1. wurtzite ZnO (P63mc), Pd on Zn's site: HSE06 zero-phonon line for electron capture in charge state +1 1.31 eV, relaxation energy for electron capture in charge state +1 0.77 eV, average phonon energy ⟨ħω⟩ for electron trapping at a defect of charge +1 64 meV, classical barrier for nonradiative electron capture in the +1 charge state 0.09 eV
2. GaSe (C2/m), N on Se's site, site 4i at 0.34 0 0.32: r2SCAN+rVV10 with HSE06 band edges zero-phonon line for electron capture in charge state 0 1.56 eV, relaxation energy for electron capture in charge state 0 0.28 eV, average phonon energy ⟨ħω⟩ for electron trapping at a defect of charge 0 28 meV, lower bound on the HR factor for electron capture at charge 0 9.9, classical barrier for nonradiative electron capture in the 0 charge state 1.47 eV, emission peak energy for radiative electron capture in charge state 0 1.28 eV
3. o'-P$_2$O$_5$, F dopant on an O site, 4c (0.14, 0.25, 0.66): r2SCAN+rVV10 with HSE06 band edges zero-phonon line (ZPL) for hole capture at q = -1 4.36 eV, reorganisation energy λ for hole capture by a centre of charge -1 1.97 eV, mean phonon energy E$_{ph}$ for capture of a hole by the -1 charge state 77 meV, lower bound on the electron–phonon coupling strength (Huang–Rhys S) for hole capture at defect charge -1 25.6, classical barrier for nonradiative hole capture in charge state -1 0.72 eV, E$_{em}$ (radiative h⁺ capture, initial charge -1) 2.39 eV
4. orthorhombic GeS (Pnma), Ge-on-S antisite: r2SCAN+rVV10 with HSE06 band edges (remark: further charges may be stable) zero-phonon line for electron capture in charge state 0 0.96 eV, relaxation energy for electron capture in charge state 0 0.26 eV, average phonon energy ⟨ħω⟩ for electron trapping at a defect of charge 0 20 meV, lower bound on the HR factor for electron capture at charge 0 13.3, classical barrier for nonradiative electron capture in the 0 charge state 0.46 eV, emission peak energy for radiative electron capture in charge state 0 0.70 eV
5. LiNbO3-type MgSnO$_3$, vanadium dopant on a Sn site: r2SCAN with HSE06 band edges zero-phonon line (ZPL) for hole capture at q = 0 2.88 eV, reorganisation energy λ for hole capture by a centre of charge 0 0.99 eV, mean phonon energy E$_{ph}$ for capture of a hole by the 0 charge state 69 meV, lower bound on the electron–phonon coupling strength (Huang–Rhys S) for hole capture at defect charge 0 14.3, classical barrier for nonradiative hole capture in charge state 0 0.90 eV, E$_{em}$ (radiative h⁺ capture, initial charge 0) 1.89 eV
6. Li$_2$W$_2$O$_7$ (P$\bar{1}$), S dopant on an O site, 2i position, fractional coordinates 0.08, 0.71, 0.87: r2SCAN with HSE06 band edges (remark: further charges may be stable) zero-phonon line for electron capture in charge state +2 2.95 eV, relaxation energy for electron capture in charge state +2 1.73 eV, average phonon energy ⟨ħω⟩ for electron trapping at a defect of charge +2 39 meV, classical barrier for nonradiative electron capture in the +2 charge state 0.21 eV, emission peak energy for radiative electron capture in charge state +2 1.22 eV, spectral width of the emission at T = 300 K (e⁻ capture, initial q = +2) 0.77 eV
7. beta-AlF$_3$, F vacancy, 8g site at (0.22, 0.73, 0.25): r2SCAN with HSE06 band edges zero-phonon line (ZPL) for hole capture at q = 0 7.23 eV, reorganisation energy λ for hole capture by a centre of charge 0 2.87 eV, mean phonon energy E$_{ph}$ for capture of a hole by the 0 charge state 60 meV, lower bound on the electron–phonon coupling strength (Huang–Rhys S) for hole capture at defect charge 0 48.0, classical barrier for nonradiative hole capture in charge state 0 1.65 eV, E$_{em}$ (radiative h⁺ capture, initial charge 0) 4.36 eV
8. In$_6$WO$_{12}$ (R$\bar{3}$), O vacancy, at (0.02, 0.18, 0.88), Wyckoff 18f: DD-RSH-CAM (remark: further charges may be stable) zero-phonon line (ZPL) for hole capture at q = +1 3.96 eV, reorganisation energy λ for hole capture by a centre of charge +1 1.21 eV, mean phonon energy E$_{ph}$ for capture of a hole by the +1 charge state 75 meV, lower bound on the electron–phonon coupling strength (Huang–Rhys S) for hole capture at defect charge +1 16.1, classical barrier for nonradiative hole capture in charge state +1 1.58 eV, E$_{em}$ (radiative h⁺ capture, initial charge +1) 2.76 eV